First-principles data

When the gas-phase dissociation CBrI → CBr + I is calculated with r2SCAN-D4//ωB97X-D3(BJ) (remark: not checked against measurements), the bond dissociation energy at 0 K is 2.10 eV. When interstitial Ca in diamond cubic Si (Fd-3m) (charge +1, spin 1/2, about C3v symmetry) is calculated with PBEsol on HSE06 geometries (remark: probably depends on the cell's size), the net spin on all the Ca atoms is 0.06 electrons and the net spin on all the Si atoms is 0.94 electrons. We ran r2SCAN meta-GGA on an NbOI2-type monolayer of NbOBr2 (at +4% biaxial strain, uniform polarization reversal at fixed lattice) (remark: not checked against measurements) and found that its switching barrier is 200.42 meV per 8-atom cell. When the transition state for O diffusion into Ni/Si-terminated NiSi(111) (axes b < a < c, 1.3 O atoms/nm², between its most stable site on the surface and that up to 2.15 Å deep) is calculated with rev-vdW-DF2 (remark: the saddle leads to a state with a displaced host atom), the largest displacement of a host atom is 1.98 Å and the strain energy of the host lattice is 2.88 eV. We ran transition-state theory on optB88-vdW//r2SCAN+rVV10 on TiI4 adsorbed on methylated a-SiO$_{2}$ representing SiOCH, with surface densities of 2.8 nm⁻² for Si-CH$_{3}$ and 1.4 nm⁻² for OH (simulation cell cross-section 1.45 nm²) (remark: not checked against measurements; one patch of a glass that a learned potential made; the slab may have a lower form) and found that its Arrhenius activation energy of molecular desorption (250 °C) is 0.68 eV, its log10 of the rate constant of molecular desorption in s⁻¹ (150 °C) is 9.2, its log10 of the rate constant of molecular desorption in s⁻¹ (250 °C) is 10.8, its log10 of the rate constant of molecular desorption in s⁻¹ (350 °C) is 11.8 and its log10 of the rate constant of molecular desorption in s⁻¹ (450 °C) is 12.5. When one nickel atom incorporated on the iridium sublattice of IrAl at 4.4 Å below the Al/Ir-terminated (110) face is calculated with r2SCAN+rVV10 on rescaled rev-vdW-DF2 geometries (remark: the same calculation in rev-vdW-DF2 missed its lab check on pure metals), the substitution energy (Ni taken from ferromagnetic solid Ni, Ir returned to solid Ir) is 0.97 eV. When SiMe2(NMe2)2 adsorbed on bare Mo(110) (adsorbed as the whole molecule, 0.89 per square nanometre) is calculated with rev-vdW-DF2 (remark: at best metastable, as a reacted form is lower in r2SCAN+rVV10), the shortest bond from adsorbate N to surface Mo is 2.39 Å. When wurtzite-structure AlN containing 33.3 at.% magnesium and 16.7 at.% vanadium relative to total cations (fully relaxed Al$_{24}$Mg$_{16}$V$_{8}$N$_{48}$ supercell, one special quasi-random structure) is calculated with r2SCAN+rVV10, the mean Bader charge of Al is 2.49 e, the mean Bader charge of V is 1.99 e, the mean Bader charge of Mg is 1.70 e and the mean Bader charge of N is -2.14 e. We ran DFT-LDA on wurtzite AlN with 16.7% Ga on the cation sublattice (fully relaxed Al$_{40}$Ga$_{8}$N$_{48}$ supercell, one special quasi-random structure) (remark: the same calculation in r2SCAN+rVV10 missed its lab check) and found that its optical permittivity perpendicular to c is 4.63 and its optical permittivity along c is 4.83. We ran r2SCAN+rVV10 on the band of the bend of OH bonded to two Al (one mode per cell) at the reacting site before the step O-HfCl3* + H2O → O-HfCl2(OH)* + HCl (earlier: HfCl4 binds at O-H and loses Cl as HCl) on surface-hydroxylated α-Al$_{2}$O$_{3}$(0001) with bridge-bonded OH at an areal density of 15.3 nm⁻² (supercell cross-section 1.4 nm²) (remark: not checked against measurements) and found that its infrared intensity (per cell, field normal to the surface) is 16 km/mol. We ran HSE06 on r2SCAN geometries on an O atom (neighbours In at 2.16 Å (which has 4 O), Zn at 2.16 Å (5 O), In at 2.17 Å (5 O), In at 2.37 Å (6 O); 2.69 Å from the defect) at an O vacancy holding one H (charge +1; as H on metal; the missing O was bonded to 3 In and 1 Zn; nearest metals Zn at 1.9 Å, In at 2.0 Å, In at 2.4 Å, In at 2.4 Å and Ga at 3.5 Å) in InGaZnO$_{4}$ in the amorphous phase (remark: such values missed their lab check; a learned potential made the glass; the sign means little, as η is near 1) and found that its quadrupole coupling C_Q of ¹⁷O is 3.49 MHz and its field-gradient asymmetry η is 0.89. We ran r2SCAN+rVV10//rev-vdW-DF2 on the reaction Cu(hfac)(vtms)* + O* → Cu(CF3C(O)CC(CF3)O)(vtms)* + OH* on Cu(111) (hfac: hexafluoroacetylacetonate, vtms: vinyltrimethylsilane, SiC5H12) (remark: the same calculation in rev-vdW-DF2 missed its lab check) and found that its activation barrier from the separately adsorbed reactants is 1.27 eV.